Simulation summary

| Crystal | Symmetry | Case | Theory | Remark | Surface energy per unit area [J/m2] |
|---|---|---|---|---|---|
| As4 Mn7 Mo1 | P4mm, #99 | (001) face | r²SCAN | - | 0.81 |
| Ag2 Hg1 S2 Se2 Sn1 | C2, #5 | (001) face | r²SCAN+rVV10 | - | 0.41 |
| Li4 O6 Te1 Zn1 | C2, #5 | (11-1) face | r²SCAN | may be polar | 0.96 |
| Ag1 Cu2 Ta1 Te4 | P-42m, #111 | (001) face | r²SCAN | - | 0.34 |
| Lu12 N1 O41 P1 Zr11 | Cm, #8 | (011) face | r²SCAN | - | 1.18 |
| Li2 P2 Se6 | C2/m, #12 | (110) face | r²SCAN+rVV10 | perhaps lowered by a distortion | 0.24 |
| Zr3AlO | Cmcm | (131) surface | r²SCAN | - | 1.83 |
| Au2CuAl | Fm-3m | (211) surface | GGA-PBEsol | - | 1.23 |
| Ca2 O7 Ta2 | Fd-3m, #227 | (111) face | r²SCAN | - | 1.55 |
| Ru1 Se1 Te1 | Pbca, #61 | (100) face | r²SCAN | - | 0.98 |
| Sb1 Te2 Zn3 | Cmc2<sub>1</sub>, #36 | (100) face | r²SCAN+rVV10 | - | 0.41 |
| wolframite NiWO<sub>4</sub> | - | (11-1) face | r²SCAN+U | - | 0.92 |
| Ge7 Pd16 Sc6 | Fm-3m, #225 | (111) face | r²SCAN | - | 1.42 |
| CsCu2NbO4 | I4/mcm | (100) surface | r²SCAN | - | 0.13 |
| Cl4 Ge1 Rb2 | Pnma, #62 | (001) face | r²SCAN+rVV10 | - | 0.20 |
| Ni(BF4)F | P4/n | (310) surface | r²SCAN+U+rVV10 | - | 0.66 |
| Ag2 K1 Na1 O8 Si2 Zn2 | P1, #1 | (010) face | r²SCAN | - | 0.70 |
| KNaLa2TiVO8 | P4mm | (101) surface | r²SCAN | - | 1.00 |
| Ca1 Hf2 O6 Sr1 | R3, #146 | (11-20) face | r²SCAN+rVV10 | - | 1.63 |
| Au1 Nd1 S2 | R-3m, #166 | (01-15) face | r²SCAN+rVV10 | - | 0.58 |
| half-Heusler LiMgSb | - | (110) face | r²SCAN | - | 0.56 |
| Ga1 Mg2 Ni3 | R-3m, #166 | (02-21) face, NSP calculation | r²SCAN | - | 1.69 |
| perovskite YGaO<sub>3</sub> | - | (100) face | r²SCAN | - | 1.53 |
| Cu2 Se3 Si1 | Cc, #9 | (101) face | r²SCAN+rVV10 | may be polar | 0.57 |
| Os3 Re1 Sc2 Ta1 Zr1 | Pmm2, #25 | (102) face | r²SCAN | - | 2.81 |
| Ba2 Cu1 In1 O3 Te1 | P4/nmm, #129 | (101) face | r²SCAN | - | 0.61 |
| CuAl3PN5 | P21 | (001) surface | r²SCAN | - | 2.14 |
| C1 Hf1 Ti1 | P6<sub>3</sub>/mmc, #194 | (10-10) face | GGA-PBEsol | - | 2.18 |
| C2 Pa1 Ta1 | Pnma, #62 | (111) face | r²SCAN | - | 2.49 |
| Lu2 O7 Sc3 | C2/m, #12 | (20-3) face | r²SCAN | - | 1.37 |
| Cu1 O4 Tc1 | Fd-3m, #227 | (110) face | r²SCAN+U+rVV10 | - | 0.34 |
| Zr2Ni2Sn | P42/mnm | (100) surface, no spin | r²SCAN | - | 1.99 |